First-principles data

We ran DFT (PBEsol) on TaCu3Zn2 (P4/mmm) and found that its incompressibility is 155 GPa.

When Co2FeAl (Fm-3m) (-2.4% uniaxial strain along [001]) is calculated with EAM (force field), the E_strained − E_unstrained is 2.332 meV/atom and the stress along the uniaxial loading direction (positive for tension) is -2.545 GPa.

When BaIrZn3 (I4mm) is calculated with DFT (PBEsol), the in-plane ρλ product is 15.55 10⁻¹⁶ Ω m², the ρ0 × λ (∥ c) is 24.16 10⁻¹⁶ Ω m², the polycrystalline Poisson's ratio ν (Hill average) is 0.379, the longitudinal sound velocity vl (polycrystalline) is 2.747 km/s, the transverse sound velocity vt of the polycrystalline aggregate is 1.214 km/s and the θD^el is 147.9 K.

We ran HISS+SOC on MoIrZn (P4mm) and found that its atomic volume is 14.2 A^3/atom.